DFT results

With LAK on r2SCAN geometries, we obtain for an O atom (bonded to 1 In, 1 Ga and 2 Zn; 1.99 Å from the defect) at an O vacancy (charge +2; the missing O was bonded to 2 In, 1 Ga and 1 Zn; nearest metals Zn at 2.0 Å, Ga at 2.4 Å, In at 2.4 Å, In at 2.4 Å and Zn at 3.2 Å) in amorphous oxide with a metal composition of In:Ga:Zn = 2:1:2 (remark: such values missed their lab check; a learned potential made the glass; includes a lasting rearrangement of the glass) a NQCC C_Q for ¹⁷O of -2.06 MHz.